Computed values

Crystal  Symmetry  Case  Functional  Remark  Result  measured
scandium aluminum oxide ScAl<sub>3</sub>O<sub>6</sub>  R-3, rhombohedral  with the lattice vectors of GaAl<sub>3</sub>O<sub>6</sub>  MACE-MPA-0+D3(BJ) (machine-learned potential)  -  shear modulus (VRH average) 109.8 GPa; VRH Young's modulus 283.9 GPa; single-crystal elastic constant C11 446.3 GPa; single-crystal elastic constant C12 162.3 GPa; single-crystal elastic constant C13 136.1 GPa; single-crystal elastic constant C33 321.5 GPa  -
Ni<sub>2</sub>NCl  P-4m2, tetragonal  -  PET-OMat-S (machine-learned potential)  -  shear modulus (VRH average) 14.75 GPa; VRH Young's modulus 41.63 GPa; single-crystal elastic constant C11 115.1 GPa; single-crystal elastic constant C12 25.09 GPa; single-crystal elastic constant C13 75.27 GPa; single-crystal elastic constant C33 200.9 GPa  -
Cd3Mg2Se4Te  Cm  -  PET-OMat-S (machine-learned potential)  -  shear modulus (VRH average) 15.11 GPa; VRH Young's modulus 40.49 GPa; Poisson's ratio ν<sub>H</sub> in the Hill approximation 0.340; longitudinal sound speed in the polycrystalline material 3.684 km s⁻¹; polycrystalline transverse sound velocity 1.813 km s⁻¹; Debye temperature from elastic constants 195.1 K  -
cubic BaTiO3  Pm-3m  -  DFT-PBE  -  shear modulus (VRH average) 106.2 GPa; VRH Young's modulus 262.0 GPa; single-crystal elastic constant C11 282.1 GPa; single-crystal elastic constant C12 105.1 GPa; single-crystal elastic constant C44 119.9 GPa  Young's modulus 120 GPa (cubic, ceramic, above Tc), C11 214 GPa (cubic), C12 140 GPa (cubic), C44 108 GPa (cubic, single crystal, paraelectric phase); BaTiO3 (P4mm): shear modulus 38 GPa (ceramic, 298 K, about 99% dense, ultrasonic)
MnFeCo6  Fm-3m  on the lattice of MnFePd6  SevenNet-l3i5 (machine-learned potential)  -  shear modulus (VRH average) 31.32 GPa; VRH Young's modulus 81.78 GPa; single-crystal elastic constant C11 97.33 GPa; single-crystal elastic constant C12 56.41 GPa; single-crystal elastic constant C44 41.67 GPa; Poisson's ratio ν<sub>H</sub> in the Hill approximation 0.305  -
Al<sub>3</sub>As<sub>2</sub>Sb  I-4m2, tetragonal  -  PET-OMAD-S (machine-learned potential)  -  shear modulus (VRH average) 32.31 GPa; VRH Young's modulus 82.27 GPa; single-crystal elastic constant C11 109.0 GPa; single-crystal elastic constant C12 26.42 GPa; single-crystal elastic constant C13 46.34 GPa; single-crystal elastic constant C33 87.63 GPa  -
zirconium tungsten oxide ZrW<sub>3</sub>O<sub>8</sub>  P-4m2, tetragonal  -  PET-OMat-S (machine-learned potential)  doubtful: it relaxed to a cell whose proportions differ from the given one's by over 8%  shear modulus (VRH average) 45.34 GPa; VRH Young's modulus 124.8 GPa; single-crystal elastic constant C11 360.5 GPa; single-crystal elastic constant C12 117.7 GPa; single-crystal elastic constant C13 100.9 GPa; single-crystal elastic constant C33 213.7 GPa  -
Ir-Rh-Al compound Ir<sub>2</sub>RhAl<sub>3</sub>  P4/mmm, tetragonal  -  PET-OMat-S (machine-learned potential)  -  shear modulus (VRH average) 101.7 GPa; VRH Young's modulus 263.5 GPa; single-crystal elastic constant C11 323.8 GPa; single-crystal elastic constant C12 159.9 GPa; single-crystal elastic constant C13 162.4 GPa; single-crystal elastic constant C33 313.4 GPa  -
Li<sub>2</sub>AgHF<sub>2</sub>  P-3m1, trigonal  -  PET-MAD-S 1.6 (machine-learned potential)  -  shear modulus (VRH average) 20.31 GPa; VRH Young's modulus 54.48 GPa; single-crystal elastic constant C11 102.7 GPa; single-crystal elastic constant C12 32.54 GPa; single-crystal elastic constant C13 25.34 GPa; single-crystal elastic constant C33 146.5 GPa  -
Cd<sub>5</sub>HgS<sub>3</sub>Se<sub>3</sub>  P3m1, trigonal  -  Stillinger-Weber (force field)  -  shear modulus (VRH average) 33.10 GPa; VRH Young's modulus 83.26 GPa; single-crystal elastic constant C11 104.2 GPa; single-crystal elastic constant C12 34.88 GPa; single-crystal elastic constant C13 32.16 GPa; single-crystal elastic constant C33 108.7 GPa  -
Mn-Co-Pt-Ni compound MnCoPtNi  Pmmm, orthorhombic  -  SevenNet-l3i5 (machine-learned potential)  -  shear modulus (VRH average) 76.83 GPa; VRH Young's modulus 197.8 GPa  -
lutetium aluminum oxide LuAl<sub>3</sub>O<sub>6</sub>  R3, rhombohedral  -  PBEsol+D3(BJ)  -  shear modulus (VRH average) 112.8 GPa; VRH Young's modulus 285.3 GPa; single-crystal elastic constant C11 394.5 GPa; single-crystal elastic constant C12 163.9 GPa; single-crystal elastic constant C13 104.6 GPa  -